| Formula | Symmetry | System | Theory | Remark | ¹⁷⁷Hf isotropic hyperfine parameter a<sub>iso</sub> [MHz] | ¹⁷⁷Hf anisotropic hyperfine parameter b (A∥ = a + 2b) [MHz] |
|---|---|---|---|---|---|---|
| HfO2 | Pca21 | vacancy of O next to a vacancy of O, charge -1, spin 1/2, on the O site with 4 Hf at a mean 2.18 Å and the O site with 4 Hf at a mean 2.18 Å, about C1 symmetry, nucleus: Hf with 5 O at 2.04 to 2.26 Å, 3.26 Å from the atom with the most spin | r2SCAN on HSE06 geometries | hardly checked against measurements for such a metal; this charge is never the stable one; the electron may be partly the host's own; the orbital term is left out, and may be large; the isotropic part lacks core polarization | 71.7 | 5.94 |